DFT results

| Compound | Space group | System | Theory | Result |
|---|---|---|---|---|
| Ba3N | P-31m | - | PBEsol | D(E) averaged from about 0.4 eV below to about 0.4 eV above E$_{F}$ 0.857 states/eV per atom |
| NiPdCoFe | Pmmm | Ag-on-Fe substitution, 25% Ag | PBE | D(E) averaged from about 0.4 eV below to about 0.4 eV above E$_{F}$ 0.936 states/eV per atom; spin polarization P close to the Fermi level -61.38 %; total spin moment m$_{s}$ of the cell 19.23 μB; largest atomic spin magnetic moment 2.871 μB |
| GeSn$_{3}$ | R3m | - | PBEsol | D(E) averaged from about 0.4 eV below to about 0.4 eV above E$_{F}$ 0.121 states/eV per atom |
| TeS$_{3}$ | Im-3m | - | PBE | D(E) averaged from about 0.4 eV below to about 0.4 eV above E$_{F}$ 0.626 states/eV per atom |
| HfMoS$_{4}$ | P-6m2 | Bi-on-S substitution (next to 3 Mo), 2.78% Bi | PBE+D3(BJ) | D(E) averaged from about 0.4 eV below to about 0.4 eV above E$_{F}$ 0.262 states/eV per atom |
| rock-salt tin monophosphide | - | Cd-on-Sn substitution, 1 in 16 | PBEsol | D(E) averaged from about 0.4 eV below to about 0.4 eV above E$_{F}$ 0.306 states/eV per atom |
| NiCoSi$_{4}$ | P4/mmm | Mn-on-Co substitution, 1 in 4 | LDA | D(E) averaged from about 0.4 eV below to about 0.4 eV above E$_{F}$ 0.301 states/eV per atom |
| TaHfSe$_{4}$ | P-3m1 | neutral vacant Hf site, 24-atom cell | rev-vdW-DF2 | D(E) averaged from about 0.4 eV below to about 0.4 eV above E$_{F}$ 0.607 states/eV per atom |
| AlGa$_{2}$N$_{2}$As | P3m1 | - | r2SCAN | D(E) averaged from about 0.4 eV below to about 0.4 eV above E$_{F}$ 0.155 states/eV per atom |
| WTaO$_{4}$ | Cmmm | Br-on-O substitution (next to 2 Ta and 1 W), 12.5% Br | WC | D(E) averaged from about 0.4 eV below to about 0.4 eV above E$_{F}$ 0.360 states/eV per atom |
| WTiTe$_{3}$S | - | sheet | revPBE | D(E) averaged from about 0.4 eV below to about 0.4 eV above E$_{F}$ 0.545 states/eV per atom |
| Ir$_{3}$La | C2/m | - | PBE | D(E) averaged from about 0.4 eV below to about 0.4 eV above E$_{F}$ 0.860 states/eV per atom |
| trigonal platinum dibismuthide | P31m | Sb-on-Bi substitution (site 1 of 3), 1 in 18 | r2SCAN | D(E) averaged from about 0.4 eV below to about 0.4 eV above E$_{F}$ 0.394 states/eV per atom |
| YGdSb$_{2}$ | R-3m | - | r2SCAN | D(E) averaged from about 0.4 eV below to about 0.4 eV above E$_{F}$ 0.121 states/eV per atom; spin polarization P close to the Fermi level 11.08 %; largest atomic spin magnetic moment 7.069 μB |
| Nb$_{2}$AsP | Cm | Hf-on-Nb substitution (site 5 of 6), 8.33% Hf | PBEsol | D(E) averaged from about 0.4 eV below to about 0.4 eV above E$_{F}$ 0.317 states/eV per atom |
| SnIn | P4/mmm | - | r2SCAN | D(E) averaged from about 0.4 eV below to about 0.4 eV above E$_{F}$ 0.520 states/eV per atom |